Simulation summary

ωB97M-V/SMD//B3LYP-D4 with 12 explicit outer waters and a learned potential's vibrations predicts that the aqueous conversion of [Co(C2H3O2)2(H2O)4] (octahedral, quartet, ligand bound by 2 carboxyl O) to [Co(C2H3O2)2(H2O)3] (octahedral, quartet, ligand bound by 3 carboxyl O) (balanced by liquid water; ligand, in any protonation state: acetate) (remark: not checked against measurements; unsure by about 10 kJ/mol) has a standard free energy change ΔG° at 25 °C of 5.0 kJ/mol.
optB88-vdW on rev-vdW-DF2 geometries gives an ordered monolayer of the thiol C2H6S (R-SH → RS* + ½ H2, R = ethyl) on pristine (0001) facet of Co (molecular coverage 3.81 nm⁻², 1 per periodic cell) (remark: not checked against measurements) a reaction energy per molecule relative to the uncoated surface and gas-phase molecules (negative = favorable) of -1.78 eV.
ωB97M-V//ωB97X-D3(BJ) predicts that gaseous CHI (name: iodomethylene) (remark: a ground state's spin is unsure) has a C 2p weight in the hole orbital created by vertical ionization of 44 %, an I 5p weight in the hole orbital created by vertical ionization of 38 %, a C 2s weight in the hole orbital created by vertical ionization of 14 % and a r_rms (ionized orbital, vertical ionization) of 1.7 Å.
r²SCAN + a Boltzmann size-effect model predicts that Cu₂LiSi (Fm3̄m) ((110) single crystal, transport along [11̄0], fully diffuse surface scattering (p = 0)) (remark: not checked against measurements; its bulk resistivity comes from a calculation that missed its lab check) has a resistivity of a 5 nm wide square wire at 295 K of 24.3 uOhm cm, a resistivity of a 10 nm wide square wire at 295 K of 14.8 uOhm cm and a resistivity of a 20 nm wide square wire at 295 K of 9.87 uOhm cm.
r²SCAN+rVV10 gives AlMe2Cl adsorbed on bare hexagonal La2O3(0001) (not dissociated, surface concentration 0.83E14 cm-2) a d_min(C_ads-La_surf) of 3.14 Å, a d_min(Cl_ads-La_surf) of 3.05 Å, a d_min(Al_ads-O_surf) of 1.79 Å, a maximum change in Al–Cl bond length upon adsorption of 0.112 Å and a maximum change in Al–C bond length upon adsorption of 0.042 Å.
ωB97M-V/C-PCM//B3LYP-D4 gives the aqueous cleavage of the Hf-O bond of Hf(OH)3-OHf(OH)3 (a cluster model of HfO2) by NH2OH (by its O) (3 further explicit waters, etchant at 1 mol/L, a path on which the metal first binds the new group) (remark: this method missed its lab check; includes the metal's uptake of water; the metal may hold too few waters; forms with a further bridge, which can be much lower, were left out) a reactant-complex free energy at 25 °C, referenced to the free reactants of -133.9 kJ/mol, a free energy of TS1 (Hf–O formation with H transfer) relative to the isolated reactants at 25 °C of -72.2 kJ/mol, a ΔG(INT1) at 25 °C relative to separated reactants (scissile bond intact, incoming non-water ligand coordinated to the metal) of -118.9 kJ/mol, a Gibbs free energy of the second transition state (H transfer) relative to the separated reactants at 25 °C of -99.7 kJ/mol, a free energy of intermediate 2, with the bond unbroken and a new non-aqua ligand on the metal centre, relative to the isolated reactants at 25 °C of -133.8 kJ/mol and a ΔG(TS3, Hf–O cleavage) vs. separated reactants at 25 °C of -65.1 kJ/mol.
rev-vdW-DF2 predicts that the reaction AlH2(Me-amd)* → AlH(Me-amd)* + H* on Ir(111) (Me-amd: N,N'-dimethylacetamidinate) has a breaking Al-H bond distance at the TS of 2.75 Å, a magnitude of the imaginary frequency at the transition state in the rigid-slab approximation of 288 cm^-1, a Bader charge on the adsorbate in the transition state (net) of 1.16 e and a change in forward activation energy on including zero-point energy of -0.06 eV.
RPBE//r²SCAN+rVV10 predicts that the etch step (*N)2(*NH)Si(NH2) + HF(g) → (*N)2(*NH)SiF + NH3(g) (HF replacing NH2) on β-Si₃N₄(0001) passivated by 6.0 NH₂ and 6.0 NH per nm² (1.50 nm² surface cell) (remark: r2SCAN+rVV10 missed its lab check on barriers) has an activation energy from the adsorbed state of 1.23 eV, a saddle-point energy relative to the separated reactants of 0.74 eV and a reverse barrier height referenced to the adsorbed products of 1.92 eV.
ωB97M-V/C-PCM//B3LYP-D4 gives the aqueous cleavage of the B-O bond of B(OH)F-OSi(OH)3 (a cluster model of borosilicate glass) by water (3 further explicit waters, in pure water, associative path) (remark: this method missed its lab check; in ωB97M-V/SMD it lies below a neighboring minimum, so is no barrier from that side) a Gibbs free energy of the second transition state (H transfer) relative to the separated reactants at 25 °C of 13.3 kJ/mol and a Gibbs free energy of TS3 (H transfer) relative to the separated reactants at 25 °C of 24.8 kJ/mol.
r²SCAN predicts that cation-codoped polar orthorhombic ZrO₂ containing La (6.25% of cation sites) and Nb (6.25% of cation sites) (σ = 0, Zr₂₈La₂Nb₂O₆₄ SQS (one configuration), homogeneous P reversal through Pbcm, O anions traversing the metal planes) (remark: the same calculation in r2SCAN+rVV10 missed its lab check; real films switch at far lower fields) has an intrinsic coercive field from the maximum slope of the switching path, forward of 14.0 MV/cm and an intrinsic coercive field from the maximum slope of the switching path, backward of 13.4 MV/cm.
r²SCAN predicts that an In atom (bonded to 6 O; 3.87 Å from the defect) at an O vacancy (charge +2; the missing O was bonded to 2 In and 1 Zn; nearest metals In at 2.0 Å, In at 2.1 Å, Zn at 2.8 Å, Zn at 3.3 Å and Zn at 3.5 Å) in In-Zn-O in the amorphous phase (In:Zn at. ratio 1:1) (remark: such values missed their lab check, which had only other elements; a learned potential made the glass) has a quadrupole coupling constant C_Q of ¹¹⁵In of -151 MHz and a η (EFG) of 0.75.
r²SCAN+rVV10 gives polar orthorhombic (Pca21) Hf0.5Zr0.5O2 with Ga on 12.5% of the cation sites and compensating vacancies on 3.12% of the O sites ((111) film at +2% biaxial strain, one quasi-random Hf14Zr14Ga4O62 cell) (remark: the polar phase is strongly distorted) a mean Z* of Ga of 3.41 e, a mean Z* of Hf of 5.15 e, a mean Z* of Zr of 5.24 e and a mean Z* of O of -2.57 e.
r²SCAN+rVV10 gives monoclinic HfO₂ (P21/c) alloyed with Lu and Ta at 12.5% and 12.5% of the metal sites, respectively (unstressed, disorder represented by a single Hf₂₄Lu₄Ta₄O₆₄ quasirandom cell) (remark: not checked against measurements) a total energy difference with respect to the polar Pca2_1 polymorph of -31.8 meV per formula unit.
GGA-PBEsol gives Lu5Si3 (P63/mcm) (r2SCAN structure) an average Fermi velocity of 3.14 ×10⁵ m/s.
LAK predicts that F on O's site in a stack of orthorhombic Hf0.5Zr0.5O2 between TiN(111) electrodes (8.6 Å from the electrode's outer plane at interface 2, in the orthorhombic Hf0.5Zr0.5O2, at a site bonded to 2 Hf + 1 Zr, 6.3×10¹³ per cm²) (remark: one site in one model; far spins add noise; not checked against measurements) has a defect formation energy at the electrode Fermi level, referenced to F₂ and O₂ molecules of 0.79 eV.
r²SCAN gives an O atom (bonded to 1 In, 1 Ga and 1 Zn; 3.40 Å from the defect) at interstitial H (charge -1; as H on metal; nearest metals Zn at 1.6 Å, In at 2.0 Å, In at 2.4 Å, Zn at 2.8 Å and Ga at 3.7 Å) in amorphous 2:1:1 indium-gallium-zinc oxide (remark: such values missed their lab check; a learned potential made the glass; usually not the lowest form at this charge; includes a lasting rearrangement of the glass) a NQCC C_Q for ¹⁷O of 6.19 MHz and a η (EFG) of 0.34.
GGA-PBEsol predicts that the solute Mo on the (0001) surface of Ru (elemental ruthenium) (P6₃/mmc) (Mo replacing a surface-layer Ru atom halfway across the terrace, one for every 8.1 Å of step, close-packed, square-faceted A step on unreconstructed vicinal (011̄9) with alternating A and B steps an average of 10.5 Å apart) has a height relative to the unrelaxed terrace of -0.04 Å and a shortest Mo-Ru interatomic distance of 2.56 Å.
optB88-vdW//r²SCAN+rVV10 predicts that the reaction [C8H11O2Si]* + Ru(tmm)(CO)3 → [C8H11O2Si]Ru(tmm)(CO)2* + CO (Ru(tmm)(CO)3 = tricarbonyl(trimethylenemethane)ruthenium) at a full inhibitor layer of trimethoxy(phenyl)silane (bound by SiPh(OMe)3 + H* → SiC8H11O2* + CH4O; 2.1 per nm²) on amorphous SiO₂ surface with an OH density of 4.1 nm⁻² (1.45 nm² supercell) (remark: not checked against measurements; an unconfirmed saddle; one patch of a glass that a learned potential made; the slab has a lower form) has a ΔE‡ relative to the separated reactants of 0.89 eV and an activation barrier from the adsorbed state of 1.73 eV.
HSE06 predicts that Pt on Ga's site in wurtzite GaN (P63mc) (charge 0, spin 3/2, about C3v symmetry, nucleus: Ga with 4 N at 1.93 to 1.95 Å, 3.2 Å from the atom with the most spin, mean of 3 alike) (remark: the isotropic part lacks core polarization) has a ⁶⁹Ga isotropic hyperfine coupling of -1.59 MHz and a ⁶⁹Ga anisotropic hyperfine parameter b (A∥ = a + 2b) of 0.88 MHz.
r²SCAN with HSE06 band edges gives Gd on Si's site in Si2CN4 (Aea2) (with chemical potentials relative to the elements of -4.99 eV for Gd and -2.98 eV for Si) (remark: the host itself is unstable; the chemical potentials are unsure; not converged with the cell's size; an unsure finite-size correction; the guest's 4f shell is frozen; not checked against measurements) a formation energy at the VBM for charge state +3 of 3.45 eV.
r²SCAN gives a Ga atom (bonded to 4 O; 2.91 Å from the defect) at an O vacancy holding two H (charge +2; as one H on metal and a hydroxyl; the missing O was bonded to 1 In, 1 Ga and 2 Zn; nearest metals Ga at 1.9 Å, Zn at 2.0 Å, Zn at 2.2 Å, In at 3.1 Å and Ga at 3.5 Å) in amorphous 1:3:6 indium-gallium-zinc oxide (remark: such values missed their lab check; a learned potential made the glass) a ⁷¹Ga C_Q of -17.7 MHz and a η (EFG) of 0.86.
ωB97M-V//ωB97X-D3(BJ) gives gas-phase Au⁻ formation from Au(PF₃)⁻ by PF₃ elimination (remark: not checked against measurements) a 0 K dissociation energy of 0.65 eV.
B2GP-PLYP-D3(BJ)//ωB97X-D3(BJ) gives gaseous TaF5(C2H4) (name: (ethylene)pentafluorotantalum) (remark: not checked against measurements; DFT may falsely share the charge between the ion's pieces) an ionization energy (adiabatic, cation in loosely held pieces) of 10.21 eV.
ωB97X-D3(BJ) gives the transition state of the gas-phase ligand exchange Rh(hfac)(CO)2 + AlH3 → RhH(CO)2 + AlH2(hfac) (singlet path, step 2 of 2; hfac: hexafluoroacetylacetonate) a length of the Rh–O bond that is cleaved in the reaction of 2.09 Å, a Rh-O Mayer bond order (bond broken by the reaction) of 0.17, a length of the Al–H bond that is cleaved in the reaction of 1.82 Å, an Al-H Mayer bond order (bond broken by the reaction) of 0.35, a rhodium–hydrogen distance for the bond that the reaction forms of 1.66 Å and a Rh-H Mayer bond order (bond formed by the reaction) of 0.56.
scalar-relativistic MP2 predicts that an isolated pair of neutral Ru and W atoms (lowest electronic state found, head-on collision, by centre-of-mass energy) (remark: not checked against measurements; lacks spin-orbit coupling, which matters here; less sure, as one determinant describes the pair poorly) has a distance of closest approach at 100 eV of 1.144 Å.
PBEsol ΔSCF on HSE06 geometries predicts that a Si atom (bonded to 2 O at 1.67 to 2.00 Å and 1 Si at 2.58 Å; 3.3 Å from the defect's centre; 2.6 Å into the amorphous SiO2 from the interface) at interstitial Hf (charge -2; 1.1 Å into the amorphous SiO2 from the interface) in a stack of m-phase HfO₂(001) on an amorphous SiO₂ layer (remark: atoms' shifts narrowly missed their lab check; one small model of the interface; includes a wider rearrangement of the stack; atoms move off their sites; the frozen core made Si's shifts 12% too large in test molecules) has a ΔBE(Si 2p) vs. the interior mean of defect-free amorphous SiO₂ of -4.40 eV, an initial-state (IS) core-level shift ΔE_IS of Si 2p, with the mean binding energy inside the defect-free amorphous SiO₂ taken as zero of -2.95 eV and a Si 2p binding energy shift arising from final-state effects, relative to the average line inside the amorphous SiO₂ in the absence of the defect of -1.45 eV.
scalar-relativistic LDA predicts that an isolated neutral Y–Mo atom pair (lowest state found, classical two-body scattering using the repulsive portion of V(R), COM collision energy) (remark: not checked against measurements) has a momentum-transfer cross section at 100 eV of 4.58 Å², a momentum-transfer cross section at 300 eV of 3.02 Å², a momentum-transfer cross section at 1000 eV of 1.68 Å² and a momentum-transfer cross section at 3000 eV of 0.876 Å².
transition-state theory on rev-vdW-DF2//r²SCAN+rVV10 (no better than guessing on published processes) predicts that the initial uptake of HfCl4 after the inhibitor benzenethiol (100 Pa; a full layer wherever it stays) on clean tungsten (110) versus OH-terminated amorphous SiO₂ (4.1 OH/nm²) (precursor partial pressure 10 Pa) (remark: this method missed its lab check on sticking probabilities; first steps on ideal surfaces, not a film's selectivity; one patch of a glass that a learned potential made; the limits are for a further step that takes 1 s or no time; the slab has a lower form; this approach missed its lab check on selectivity; uptake on W(110) may be too high) has a lower bound on the base-10 logarithm of the uptake rate on W(110) relative to SiO₂ at 150 °C of -6.9, a lower bound on the base-10 logarithm of the uptake rate on W(110) relative to SiO₂ at 250 °C of -8.6, a lower bound on the base-10 logarithm of the uptake rate on W(110) relative to SiO₂ at 350 °C of -9.4, an upper limit of log10(R_W(110)/R_SiO₂) for uptake at 150 °C of 0.1, an upper limit of log10(R_W(110)/R_SiO₂) for uptake at 250 °C of 0.4 and an upper limit of log10(R_W(110)/R_SiO₂) for uptake at 350 °C of 1.0.
ωB97M-V/SMD//B3LYP-D4 with no outer waters gives [Co(C₂H₈N₂)₂(H₂O)₂]2+ in water (octahedral, quartet, ligand bound by 4 amine N; ligand, in any protonation state: ethylenediamine) a partial charge on Co from IAO population analysis of 1.35 e, a mean intrinsic atomic orbital charge per ethylenediamine ligand of 0.25 e, an average intrinsic atomic orbital (IAO) charge per coordinated water molecule of 0.08 e, a net atomic charge of the most positive H from IAO population analysis of 0.430 e and a Co spin population of 2.76.
detailed balance with unit sticking on optB88-vdW//rev-vdW-DF2 predicts that HF adsorbed on Al/Co-terminated CoAl(110) (remark: the same calculation in rev-vdW-DF2 missed its lab check on binding energies) has a log₁₀ of the desorption rate coefficient in s⁻¹ at 200 °C of 11.3, a log₁₀ of the desorption rate coefficient in s⁻¹ at 300 °C of 11.7 and a log₁₀ of the desorption rate coefficient in s⁻¹ at 400 °C of 11.9.
vdW-DF2 gives F₂ adsorbed on a bare NiAl(110) slab (coverage 1.08 per nm², reacted: split into 2 × F (on Al), 1 F-F bond opened) (remark: the same calculation in r2SCAN+rVV10 missed its lab check) an adsorption energy with surface reaction, referenced to the gas-phase molecule (exothermic negative) of -7.70 eV.
r²SCAN on HSE06 geometries predicts that a defect pair of zinc on a lattice site and germanium on a lattice site in diamond cubic elemental silicon (charge 0, spin 1, about Cs symmetry, nucleus: Si with 4 Si at 2.36 to 2.37 Å, 7.73 Å from the atom with the most spin, mean of 2 alike) (remark: the ground state is unsure) has a Voronoi spin population of the atom of 0.032 electrons.